Computed values

When C2 Ta1 V1 [I4₁/amd] (uniaxial strain ∥ [100]: -1%) is calculated with PET-OMat-S (machine-learned potential), the volume is 10.2 Å^3/atom.
When AgSbO3 [Pm-3m] is calculated with PBE (remark: doubtful), the electronic density of states near the Fermi level (within about 0.2 eV) is 0.148 states/eV per atom.